{"formula": "Bi1 Hg1 Na1 Sr1", "sg": "F-43m", "case": "-4.5% biaxial strain in the (001) plane", "xc": "HSE06", "mass density [g/cm^3]": 7.407, "mean nearest-neighbour distance [Å]": 3.362, "shortest Hg–neighbor distance in the first coordination shell [Å]": 3.362, "maximum distance from Hg to its first-shell neighbors [Å]": 3.362, "(001) out-of-plane strain [%]": 2.809}
{"formula": "Br3 O1 Sb1", "sg": "C2/m", "xc": "r2SCAN+D3(BJ)", "mass density [g/cm^3]": 4.788, "mean nearest-neighbour distance [Å]": 2.319, "unit cell dimension a [Å]": 13.41, "lattice parameter b [Å]": 3.828, "cell length c [Å]": 11.66, "angle β between the conventional lattice vectors a and c [degrees]": 118.9}
{"formula": "In3GaP2As2", "sg": "C2", "xc": "HSE06", "remark": "doubtful: the cell may not be fully relaxed", "mass density [g/cm^3]": 5.037, "mean nearest-neighbour distance [Å]": 2.504, "unit cell dimension a [Å]": 11.80, "lattice parameter b [Å]": 11.84, "cell length c [Å]": 8.347}
{"formula": "Mo7 Ni2 Rh1", "sg": "P3m1", "xc": "PBEsol", "mass density [g/cm^3]": 10.35, "mean nearest-neighbour distance [Å]": 2.657, "unit cell dimension a [Å]": 2.712, "cell length c [Å]": 22.47, "mean bond length between the Mo site and its 12 nearest neighbours [Å]": 2.747}
{"formula": "Al1 As3 In2", "sg": "I4/mmm", "xc": "r2SCAN", "mass density [g/cm^3]": 6.201, "mean nearest-neighbour distance [Å]": 2.709, "unit cell dimension a [Å]": 3.927, "cell length c [Å]": 16.72, "mean bond length between the Al site and its 6 nearest neighbours [Å]": 2.730}
{"formula": "S3 Se1 Sn1 V1", "sg": "P3m1", "xc": "rVV10", "mass density [g/cm^3]": 4.493, "mean nearest-neighbour distance [Å]": 2.564, "unit cell dimension a [Å]": 3.505, "cell length c [Å]": 23.95, "mean bond length between the Sn site and its 6 nearest neighbours [Å]": 2.683}
{"formula": "ordered Cu₂HfTe₂.₅S₀.₅", "sg": "Cm", "xc": "r2SCAN", "mass density [g/cm^3]": 7.361, "mean nearest-neighbour distance [Å]": 2.538, "lattice parameter b [Å]": 4.029, "cell length c [Å]": 7.269, "angle β between the conventional lattice vectors a and c [degrees]": 98.48, "mean bond length between the Hf site and its 9 nearest neighbours [Å]": 2.903}
{"formula": "NiAg5", "sg": "Cmmm", "xc": "r2SCAN", "mass density [g/cm^3]": 10.27, "mean nearest-neighbour distance [Å]": 2.779, "unit cell dimension a [Å]": 4.050, "lattice parameter b [Å]": 11.97, "cell length c [Å]": 3.991, "mean bond length between the Ni site and its 12 nearest neighbours [Å]": 2.808}
{"formula": "Li2 S6 Sc2 Si1", "sg": "Cc", "xc": "HSE06", "mass density [g/cm^3]": 2.237, "mean nearest-neighbour distance [Å]": 2.292, "unit cell dimension a [Å]": 11.51, "lattice parameter b [Å]": 7.452, "cell length c [Å]": 12.36, "angle β between the conventional lattice vectors a and c [degrees]": 114.7}
{"formula": "Ag1 As2 Te2 Y3", "sg": "P-4m2", "xc": "r2SCAN", "mass density [g/cm^3]": 5.083, "mean nearest-neighbour distance [Å]": 2.811, "unit cell dimension a [Å]": 5.171, "cell length c [Å]": 9.525, "mean bond length between the Y site and its 4 nearest neighbours [Å]": 2.843}
{"formula": "ordered La₂Zr₁.₅Ti₀.₅BiSb", "sg": "C2", "xc": "r2SCAN", "mass density [g/cm^3]": 7.427, "mean nearest-neighbour distance [Å]": 3.117, "unit cell dimension a [Å]": 6.284, "lattice parameter b [Å]": 17.43, "cell length c [Å]": 6.280, "angle β between the conventional lattice vectors a and c [degrees]": 90.62}
{"formula": "Ge1 Hg1 Te1", "sg": "C2/m", "xc": "PBEsol", "mass density [g/cm^3]": 7.708, "mean nearest-neighbour distance [Å]": 2.834, "lattice parameter b [Å]": 4.077, "cell length c [Å]": 4.306, "angle β between the conventional lattice vectors a and c [degrees]": 90.08, "mean bond length between the Te site and its 5 nearest neighbours [Å]": 2.932}
{"formula": "C7 Si4 Zr3", "sg": "R3m", "xc": "r2SCAN", "mass density [g/cm^3]": 4.335, "mean nearest-neighbour distance [Å]": 1.968, "unit cell dimension a [Å]": 3.271, "cell length c [Å]": 58.31, "mean bond length between the Zr site and its 4 nearest neighbours [Å]": 2.142}
{"formula": "Ru6 Si5 Zr1", "sg": "Cmmm", "xc": "r2SCAN", "mass density [g/cm^3]": 8.827, "mean nearest-neighbour distance [Å]": 2.519, "unit cell dimension a [Å]": 4.200, "lattice parameter b [Å]": 12.59, "cell length c [Å]": 5.962, "mean bond length between the Zr site and its 14 nearest neighbours [Å]": 2.788}
{"formula": "Fe2 In1 U1", "sg": "Fm-3m", "xc": "PBEsol", "remark": "doubtful", "mass density [g/cm^3]": 12.26, "mean nearest-neighbour distance [Å]": 2.734, "unit cell dimension a [Å]": 6.314, "mean bond length between the Fe site and its 8 nearest neighbours [Å]": 2.734}
{"formula": "Al1 Fe1 Pt1", "sg": "P6₃/mmc", "xc": "r2SCAN", "mass density [g/cm^3]": 10.95, "mean nearest-neighbour distance [Å]": 2.532, "unit cell dimension a [Å]": 4.303, "cell length c [Å]": 5.258, "mean bond length between the Fe site and its 14 nearest neighbours [Å]": 2.785}
{"formula": "Cr1 P1 V1", "sg": "P-31m", "xc": "r2SCAN", "mass density [g/cm^3]": 5.231, "mean nearest-neighbour distance [Å]": 2.200, "unit cell dimension a [Å]": 5.521, "cell length c [Å]": 9.660, "mean bond length between the P site and its 6 nearest neighbours [Å]": 2.322}
{"formula": "Mg1 Ni1 Pd1 Si2 Sr1", "sg": "Cm", "xc": "r2SCAN", "mass density [g/cm^3]": 4.982, "mean nearest-neighbour distance [Å]": 2.602}
{"formula": "Ir7 Pb6 Y4", "sg": "Im-3m", "case": "-0.5% uniaxial strain along [001]", "xc": "r2SCAN", "mass density [g/cm^3]": 14.03, "mean nearest-neighbour distance [Å]": 2.853, "shortest Ir–neighbor distance in the first coordination shell [Å]": 2.756, "maximum distance from Ir to its first-shell neighbors [Å]": 3.144, "⟨ε⊥⟩ [%]": 0.134}
{"formula": "CaMgAg4Si2S8", "sg": "Amm2", "xc": "r2SCAN", "mass density [g/cm^3]": 3.745, "mean nearest-neighbour distance [Å]": 2.290, "unit cell dimension a [Å]": 8.133, "lattice parameter b [Å]": 8.013, "cell length c [Å]": 11.00, "mean bond length between the Ca site and its 4 nearest neighbours [Å]": 2.713}
{"formula": "Pt5Cu", "sg": "Cmmm", "xc": "r2SCAN", "mass density [g/cm^3]": 19.50, "mean nearest-neighbour distance [Å]": 2.717, "unit cell dimension a [Å]": 3.886, "lattice parameter b [Å]": 11.71, "cell length c [Å]": 3.891, "mean bond length between the Cu site and its 12 nearest neighbours [Å]": 2.733}
{"formula": "Ga2SSe2", "sg": "P-3m1", "xc": "rev-vdW-DF2", "mass density [g/cm^3]": 5.112, "mean nearest-neighbour distance [Å]": 2.526, "unit cell dimension a [Å]": 3.676, "cell length c [Å]": 9.144, "mean bond length between the Ga site and its 6 nearest neighbours [Å]": 2.593}
{"formula": "Ga7N6Sb", "sg": "R3m", "xc": "r2SCAN", "mass density [g/cm^3]": 5.971, "mean nearest-neighbour distance [Å]": 2.006, "unit cell dimension a [Å]": 3.181, "cell length c [Å]": 66.07, "mean bond length between the N site and its 4 nearest neighbours [Å]": 1.952}
{"formula": "Fe1 Ga2", "sg": "Fddd", "xc": "PBEsol", "mass density [g/cm^3]": 8.495, "mean nearest-neighbour distance [Å]": 2.469, "unit cell dimension a [Å]": 4.608, "lattice parameter b [Å]": 7.891, "cell length c [Å]": 8.399, "mean bond length between the Ga site and its 10 nearest neighbours [Å]": 2.585}